Crystal & System & Theory & Remark & net number of Ru atoms deposited per unit area per cycle at 100 °C [atoms/nm²] & net number of Ru atoms deposited per unit area per cycle at 200 °C [atoms/nm²] & net number of Ru atoms deposited per unit area per cycle at 300 °C [atoms/nm²] \\
\hline
thermal ALD of ruthenium on Ru(0001) with Ru(CH$_2$CHCHCH$_2$)(CO)$_3$ as the precursor, followed by HI and then H$_2$ & doses: 10 Pa for 2 s then 100 Pa for 10 s then 100 Pa for 10 s, with 5 s purges & a mean-field microkinetic model on rev-vdW-DF2 (worse than guessing on published processes) & this model missed its lab check; the precursor already loosens a ligand as it lands; the model has no sink for the precursor's carbon, so any that stays limits growth; no growth of Ru, with solid C favoured; that may be false, as this functional puts deposition too far uphill & 0.00 & 0.00 & 0.084 \\